compound & symmetry & system & theory & remark & E_vac − EF [eV] \\
\hline
Mg2Co3Ga & - & (10-10) film, about 8 Å thick (on the ordered crystal's own axes) & r²SCAN & doubtful & 3.8 \\
InCuAu & I4mm & (110) surface, film thickness 9.6 Å & optB88-vdW & - & 4.4 \\
Hf2ZrNbN4 & P-6m2 & (11-20) surface, 7.7 Å film & HSE06 & - & 4.0 \\
AgZrHf & I4mm & (110) surface, film thickness 6.8 Å & HSE06 & - & 3.7 \\
Al5PdY3 & P-62m & (10-10) surface, film thickness 12.1 Å & PBEsol & - & 3.4 \\
TaHfN & P4/nmm & (100) surface, film thickness 6.5 Å & r²SCAN & - & 3.4 \\
Ga2Pt7Ba3 & C2/m & (100) surface, film thickness 13.8 Å & rev-vdW-DF2 & - & 3.6 \\
Ca2GaAl2 & C2/m & (010) surface, 8.9 Å film & PBEsol & - & 3.5 \\
VTi4Ge3 & I4/mcm & (101) surface, film thickness 8.8 Å & r²SCAN & - & 3.8 \\
Fe2Pt2PdNi & Cm & (010) surface, 7.6 Å film & HSE06 & - & 4.6 \\
AgInTiS3 & - & (010) film, about 8 Å thick (on the ordered crystal's own axes) & vdW-DF3-opt1 & - & 4.6 \\
RhNb & P21/m & (010) surface, film thickness 9.1 Å & PBEsol & - & 4.6 \\
AuY & Cmcm & (100) surface, film thickness 9.2 Å & HSE06 & - & 3.1 \\
Zr2O & P-3m1 & (11-20) surface, film thickness 4.9 Å & r²SCAN & - & 3.1 \\
SnGaIr2Ba & P4/nmm & (100) surface, film thickness 8.9 Å & PBEsol & - & 3.6 \\
TlNaO2 & I41/amd & (001) surface, film thickness 9.4 Å & WC & - & 5.2 \\